Calculated properties

| Formula | Space group | Functional | Result |
|---|---|---|---|
| Ge₂S₂TeSe | P3m1, #156 | PBE+D3(BJ) | E_form -0.18 eV/atom |
| PtNiGeSi | P2₁/m, #11 | DFT-LDA | mean density of states in a window of roughly ±0.2 eV centred on EF 0.373 states/eV per atom |